Simulation summary

PBEsol predicts that the (110) surface of Co1 Mn1 Sb4 in No. 10 (11.4 Å thick film) has an average nearest-neighbor distance of 2.495 angstrom, a height difference between the highest and lowest nuclei in the film of 9.635 angstrom and a smallest interatomic separation of 2.420 angstrom. PBE predicts that the (100) surface of In2GaAs3 in Imm2 (8.5 Å film) has an average nearest-neighbor distance of 2.545 angstrom, a height difference between the highest and lowest nuclei in the film of 6.989 angstrom and a smallest interatomic separation of 2.464 angstrom. PBE gives the (11-20) surface of zinc silicon nitride (ZnSiN2) in No. 160 (9.3 Å thick film) an average nearest-neighbor distance of 1.770 angstrom, a height difference between the highest and lowest nuclei in the film of 8.515 angstrom and a smallest interatomic separation of 1.643 angstrom. PBEsol predicts that the (11-20) surface of Cd2 Hg1 Mg2 S5 in No. 160 (8.2 Å thick film) has an average nearest-neighbor distance of 2.433 angstrom, a height difference between the highest and lowest nuclei in the film of 6.730 angstrom and a smallest interatomic separation of 2.363 angstrom. r²SCAN gives the (100) surface of Ta2W2CN3 in Imm2 (7.3 Å film) an average nearest-neighbor distance of 2.122 angstrom, a height difference between the highest and lowest nuclei in the film of 5.682 angstrom and a smallest interatomic separation of 2.017 angstrom. PBE predicts that the (010) surface of NiSb2 in Pnnm (12.7 Å film) has an average nearest-neighbor distance of 2.528 angstrom, a height difference between the highest and lowest nuclei in the film of 11.40 angstrom and a smallest interatomic separation of 2.488 angstrom. r²SCAN gives the (010) surface of marcasite-type ruthenium diantimonide (10.0 Å thick film) an average nearest-neighbor distance of 2.590 angstrom, a height difference between the highest and lowest nuclei in the film of 8.750 angstrom and a smallest interatomic separation of 2.507 angstrom. PBE gives the (110) surface of Co2 Cu1 in No. 139 (9.0 Å thick film) an average nearest-neighbor distance of 2.422 angstrom, a height difference between the highest and lowest nuclei in the film of 7.216 angstrom and a smallest interatomic separation of 2.348 angstrom. PBEsol predicts that the (010) surface of orthorhombic MnCoSi in No. 62 (7.2 Å thick film) has an average nearest-neighbor distance of 2.311 angstrom, a height difference between the highest and lowest nuclei in the film of 5.701 angstrom and a smallest interatomic separation of 2.214 angstrom. PBE+D3(BJ) predicts that a nanosheet of Hf2 S1 Se1 Te2 in No. 6 (N = 2 layers) has an average nearest-neighbor distance of 2.668 angstrom, an out-of-plane distance between the outermost atoms of 9.767 angstrom and an average interlayer distance d of 6.354 angstrom. PBEsol predicts that the (110) surface of Hf1 Se4 Ti1 in No. 141 (12.5 Å thick film) has an average nearest-neighbor distance of 2.420 angstrom, a height difference between the highest and lowest nuclei in the film of 12.06 angstrom and a smallest interatomic separation of 2.317 angstrom. PBE gives the (11-20) surface of Ag3 In1 in No. 187 (7.7 Å thick film) an average nearest-neighbor distance of 2.860 angstrom, a height difference between the highest and lowest nuclei in the film of 6.990 angstrom and a smallest interatomic separation of 2.790 angstrom. PBEsol predicts that a (001)-cut slab of barium chloride (BaCl2) (thickness ~9 Å, Br replacing the outermost Cl atoms) has an average nearest-neighbor distance of 3.045 angstrom, an out-of-plane distance between the outermost atoms of 8.413 angstrom and a substituent–host nearest-neighbor distance in the film of 3.150 angstrom. PBE gives the (001) surface of Hf1 N2 Zr1 in No. 59 (5.5 Å thick film) an average nearest-neighbor distance of 2.203 angstrom, a height difference between the highest and lowest nuclei in the film of 4.063 angstrom and a smallest interatomic separation of 2.187 angstrom. r²SCAN predicts that the (010) surface of Cu2 Pt1 in No. 11 (4.1 Å thick film) has an average nearest-neighbor distance of 2.519 angstrom, a height difference between the highest and lowest nuclei in the film of 2.619 angstrom and a smallest interatomic separation of 2.467 angstrom. PBE gives the (11-20) surface of Pb2SSe in R-3m (6.5 Å film) an average nearest-neighbor distance of 2.940 angstrom, a height difference between the highest and lowest nuclei in the film of 4.316 angstrom and a smallest interatomic separation of 2.895 angstrom.